Within r2SCAN on HSE06 geometries, N on Ga's site in wurtzite GaN [P63mc] (charge -2, spin 1, about C1 symmetry, nucleus: Ga with 4 N at 1.91 to 1.93 Å, 1.91 Å from the atom with the most spin) (remark: the state is in doubt; the ground state is unsure) is found to have a C_Q(⁶⁹Ga) of 25.7 MHz and an integrated spin magnetization in the atom's Voronoi volume of 0.054 electrons.

(011̄2) cleavage of LiO₃Ta [R3c, #161] (LiNbO₃-type, cleaved between atomic layers 1.03 Å apart to give Li- and O-terminated surfaces) was studied in HSE06 on r2SCAN geometries (remark: not checked against measurements; may depend on the slab's thickness), where its relaxed work of separation W_sep in the 1×1 surface cell (both surfaces combined) equals 2.02 J m-2.

An O atom (neighbours Ga at 1.85 Å (which has 5 O), Ga at 1.89 Å (4 O), Ga at 1.90 Å (5 O); 2.39 Å from the defect) at an O vacancy (charge +2; the missing O was bonded to 4 Ga; nearest metals Ga at 2.0 Å, Ga at 2.1 Å, Ga at 2.5 Å, Ga at 2.7 Å and Ga at 3.1 Å) in amorphous Ga₂O₃ (a-Ga₂O₃) was studied in r2SCAN with half a core hole (remark: such values missed their lab check; a learned potential made the glass), where its shift in the O K-edge absorption threshold with respect to the same atom without the defect equals 0.46 eV and its ΔE_centroid (O K-edge XAS, relative to the same atom without the defect) equals 0.27 eV.

An O atom (bonded to 1 In and 2 Ga at 1.86 to 2.12 Å) in a-In-Ga-O (cation ratio In:Ga = 1:5) (melt-quench model no. 7, without defects) was studied in HSE06 on r2SCAN geometries (remark: such values missed their lab check; a learned potential made the glass), where its NQCC C_Q for ¹⁷O equals 4.70 MHz.

gaseous B2(OH)4 (name: tetrahydroxydiboron) was studied in binary-encounter-Bethe (BEB) theory on G0W0 levels//ωB97X-D3(BJ) (remark: not checked against measurements), where its rate coefficient for ionization by electron impact (Maxwell–Boltzmann distribution, k_BT_e = 2 eV) equals 1.1e-16 m³/s, its rate coefficient for ionization by electron impact (Maxwell–Boltzmann distribution, k_BT_e = 3 eV) equals 1.2e-15 m³/s, its rate coefficient for ionization by electron impact (Maxwell–Boltzmann distribution, k_BT_e = 5 eV) equals 1e-14 m³/s and its rate coefficient for ionization by electron impact (Maxwell–Boltzmann distribution, k_BT_e = 10 eV) equals 6.2e-14 m³/s.

Within r2SCAN on HSE06 geometries, a tungsten-for-hafnium substitution adjacent to a missing zirconium atom in HfO₄Zr [Pc, #7] (polar orthorhombic phase, Hf and Zr in alternate (001) planes, charge -1, spin 1/2, about C1 symmetry, nucleus: Zr with 7 O at 2.00 to 2.29 Å, 2.13 Å from the atom with the most spin) (remark: this charge is never the stable one; the isotropic part lacks core polarization; in a test radical the isotropic part was over 25% off the all-electron value) is found to have a ⁹¹Zr anisotropic hyperfine coupling constant b (A∥ = a + 2b) of -1.34 MHz.

The recoil ejection of S from the surface of S-substituted reconstructed clean monoclinic HfO₂(001), with 11.4 S per nm² on O sites (single trajectory, S bonded to 6 Hf atoms of the slab and 1.84 Å lower than the highest atom, given 10.09 eV of kinetic energy along the outward normal, 1.06 nm² supercell, T = 0 K) was studied in r2SCAN molecular dynamics, where its height gained by the sulfur atom after 6.99 fs equals 0.54 Å, its height gained by the sulfur atom after 14.35 fs equals 1.08 Å, its height gained by the sulfur atom after 21.02 fs equals 1.52 Å, its height gained by the sulfur atom after 30.2 fs equals 2.05 Å, its height gained by the sulfur atom after 41.37 fs equals 2.58 Å and its height gained by the sulfur atom after 52.92 fs equals 3.00 Å.

the gas-phase ligand-exchange reaction YCl₃ + SiH₂Cl₂ → YHCl₂ + SiHCl₃ was studied in ωB97M-V//ωB97X-D3(BJ) (remark: not checked against measurements), where its ΔH_rxn at 298 K equals 133.3 kJ/mol, its molar Gibbs energy change on reaction at 100 °C and a pressure of 1 bar equals 129.8 kJ/mol, its molar Gibbs energy change on reaction at 200 °C and a pressure of 1 bar equals 128.3 kJ/mol, its molar Gibbs energy change on reaction at 300 °C and a pressure of 1 bar equals 126.6 kJ/mol and its molar Gibbs energy change on reaction at 400 °C and a pressure of 1 bar equals 124.7 kJ/mol.

Within ωB97M-V/SMD//B3LYP-D4, the fourth transition state in the aqueous cleavage of the Si-Ge bond of Si(GeH3)(OH)2-GeH3 (a cluster model of SiGe) by HF with HCl (3 further explicit waters, etchant at 1 mol/L, its parts already together, associative path; at this point: 2 H transfers) is found to have an intrinsic atomic orbital partial charge on the central silicon atom of 1.60 e and a leaving-germanium IAO charge of -0.17 e.

The reaction O-H* + InMe3 → O-InMe2* + CH4 (first ligand exchange) on hydroxylated Y₂O₃ (bixbyite) (111), 3.1 bridging OH/nm^2 (1.94 nm² surface cell) was studied in transition-state theory on rev-vdW-DF2//r2SCAN+rVV10 (remark: r2SCAN+rVV10 missed its lab check on barriers), where its log10 of the surface reaction rate constant in s⁻¹, starting from the adsorbed state, at 100 °C equals -0.5, its log10 of the surface reaction rate constant in s⁻¹, starting from the adsorbed state, at 200 °C equals 2.4, its log10 of the surface reaction rate constant in s⁻¹, starting from the adsorbed state, at 300 °C equals 4.2 and its log10 of the surface reaction rate constant in s⁻¹, starting from the adsorbed state, at 400 °C equals 5.5.

A Zn atom (bonded to 4 O; 3.75 Å from the defect) at interstitial H (charge -1; as a hydroxyl; nearest metals In at 2.3 Å, Zn at 2.3 Å, Zn at 2.6 Å, In at 2.7 Å and In at 2.8 Å) in amorphous In-Ga-Zn oxide (In:Ga:Zn = 3:1:1) was studied in HSE06 on r2SCAN geometries (remark: such values missed their lab check; a learned potential made the glass; it may ionize in a larger cell; metals trap two of the electrons, and in HSE06 such forms are almost never as stable as charge +1), where its ⁶⁷Zn quadrupolar coupling constant C_Q equals -18.6 MHz.

Within r2SCAN+rVV10, a loss peak (mostly the bend of OH bonded to Hf and Si) in the infrared difference spectrum (after less before, reacting groups only, field normal to the surface, 20 cm-1 line width) of the step O-HfCl3* + H2O2 → O-HfCl2(OOH)* + HCl (earlier: HfCl4 binds at O-H and loses Cl as HCl) on OH-terminated α-cristobalite SiO₂(101) with 4.9 single Si-OH groups per nm² (cell area 1.6 nm²) (remark: not checked against measurements; the product may have lower forms) is found to have a per-cell reduction in infrared intensity I_IR, from peak height as a single-line equivalent of 130 km/mol.

BCl₃ on hydroxylated MgO(111) with a bridging-OH density of 13.1 per nm² (1.09 intact molecules per nm²) was studied in r2SCAN+rVV10 (remark: a bond of the surface opens), where its substrate deformation energy E_def,sub equals 3.37 eV, its energy cost of distorting the adsorbate from its free geometry to its adsorbed geometry equals 3.36 eV, its interaction energy of adsorbate and substrate frozen in their adsorbed geometries equals -8.64 eV, its E_c^nl contribution to E_ads equals -0.36 eV, its ΔZPE of adsorption equals 0.03 eV and its highest normal-mode wavenumber of the adsorbate in the harmonic approximation equals 1172 cm^-1.

Within r2SCAN on HSE06 geometries, a carbon-for-oxygen substitution adjacent to a carbon-for-oxygen substitution in alpha-Al₂O₃ [R3̄c, #167] (charge -1, spin 1/2, about C1 symmetry, nucleus: Al with 5 O at 1.85 to 2.05 Å and 1 C at 1.94 Å, 1.94 Å from the atom with the most spin) is found to have a ²⁷Al quadrupolar coupling constant of -13.8 MHz and an integrated spin magnetization in the atom's Voronoi volume of 0.005 electrons.

Within r2SCAN, a pair of substitutional manganese (replacing copper) and interstitial hydrogen atoms in Al₂Cu [I4/mcm, #140] (modelled in a 96-site supercell of the θ phase) (remark: not checked against measurements; the functionals find different magnetic states) is found to have an E_bind for the most energetically favourable geometry found (positive if bound) of 0.029 eV.

An O atom (bonded to 1 In and 3 Zn; 3.10 Å from the defect) at an O vacancy (charge +2; the missing O was bonded to 2 In and 2 Zn; nearest metals In at 2.2 Å, Zn at 2.2 Å, In at 2.4 Å, Zn at 2.5 Å and Zn at 3.2 Å) in a-In-Zn-O (cation ratio In:Zn = 1:5) was studied in r2SCAN (remark: not checked against measurements; a learned potential made the glass; the structure isn't a minimum in HSE06; without the cell's charged background, about 0.2 eV higher per unit of positive charge; with the core hole its sign may differ), where its initial-state oxygen 1s core-electron binding energy minus its mean value in the film without defects equals -0.03 eV and its ΔE_B(O 1s, initial state) with respect to the same site in the defect-free cell equals 0.04 eV.

adsorbed Si₂H₆ → adsorbed SiH₃SiH₂ + adsorbed H on Co/Si-terminated CoSi(100) bearing 2.6 acac ligands per nm² (1.56 nm² cell, acac: acetylacetonate) was studied in r2SCAN+rVV10//rev-vdW-DF2 (remark: the same calculation in rev-vdW-DF2 missed its lab check on clean surfaces' barriers; the slab's lower magnetic state isn't used), where its activation energy of the reverse reaction from the separately adsorbed products equals 0.68 eV and its apparent activation barrier, referenced to the gas-phase reactant equals -0.63 eV.

the H₃PO₄-facilitated splitting of the Si–N linkage of Si(OH)₃-NHSiF₃ (a molecular model of silicon nitride) by water in aqueous media (1 M etchant, 3 more waters treated explicitly, associative channel) was studied in ωB97M-V/SMD//B3LYP-D4 (remark: this method missed its lab check), where its complexation free energy at 25 °C (reactant complex minus separated reactants) equals 15.9 kJ/mol, its ΔG at 25 °C from the separated reactants to the first transition state (Si–O bond formation with hydrogen transfer) equals 76.1 kJ/mol, its Gibbs free energy of the first intermediate (adduct) relative to the separated reactants at 25 °C equals 60.0 kJ/mol, its G_rel of intermediate 2 (adduct, 25 °C, reference: reactants at infinite separation) equals 46.1 kJ/mol and its G_rel of the product complex (25 °C, reference: infinitely separated reactants) equals -3.8 kJ/mol.

Within RPBE//rev-vdW-DF2, SiH₃ on Si-terminated tetragonal WSi₂(112) with 14.5 preadsorbed Si atoms/nm² (surface cell area 1.24 nm²) (remark: the same calculation in rev-vdW-DF2 missed its lab check on clean surfaces; the surface itself rearranges; the search may have missed a lower arrangement of the layer) is found to have a formation energy ΔE_f with respect to gaseous SiH₄ and H₂ of -0.69 eV.

Rh impurity in Si₃Ti₅ [P6₃/mcm, #193] (rich limits from the elemental reference phases or the onset of spontaneous vacancy formation, neglecting secondary compound phases) was studied in r2SCAN (remark: this method missed its lab check), where its Q (V_Ti mechanism, equilibrium, Ti-rich, from the most stable site) equals 6.41 eV and its Si-rich equilibrium activation enthalpy of diffusion via V_Ti, with its most stable site as the zero of energy equals 4.14 eV.

An In atom (bonded to 6 O; 3.84 Å from the defect) at an O vacancy with one H 3.1 Å away (charge -1; as H on metal; the missing O was bonded to 4 In; the metals nearest to the vacant site are In at 1.7 Å, In at 1.9 Å, In at 2.2 Å, In at 3.1 Å and In at 3.7 Å) in a-InGaZnO (In:Ga:Zn = 10:1:1) was studied in LAK on r2SCAN geometries (remark: such values missed their lab check, which had only other elements; a learned potential made the glass; it may ionize in a larger cell; metals trap two of the electrons, and in HSE06 such forms are almost never as stable as charge +1), where its ¹¹⁵In nuclear quadrupole coupling constant (C_Q) equals -136 MHz.

The reaction La* + Cl* + Hdmae(g) → La(dmae)* + HCl(g) (dmae = 2-dimethylaminoethoxide) at a top La atom (originally bonded to 8 Cl) on LaCl3(10-10) (1.96 nm² cell) was studied in HSE06-D3(BJ)//r2SCAN+rVV10 (remark: not checked against measurements), where its ΔE_rxn for the ligand-uptake step equals -0.23 eV.

Within rev-vdW-DF2, H₂O* + O* → 2 OH* on the Al-terminated NiAl(100) surface (remark: not checked against measurements) is found to have a reaction energy at infinite separation of the adsorbed species of -1.10 eV.

the step O₃* → O₂* + O* on TMM-precovered Ru(101̄5) (2.2 TMM/nm²) (1.35 nm² cell, tmm: trimethylenemethane) was studied in RPBE//rev-vdW-DF2 (remark: the layer rearranges into a lower form than its reference; an adsorbed state may be short-lived; it may split as it lands; the layer has a lower arrangement that the search missed; the layer rearranges into a higher form than its reference, and a lower one may exist; the search may have missed a lower arrangement of the layer; the barrier may be far too high, as the top wasn't joined to the reactant; no saddle, as the path falls straight to the products; further bonds break past the saddle), where its energy at the proposed path's maximum minus that of the non-interacting adsorbed products equals 4.13 eV.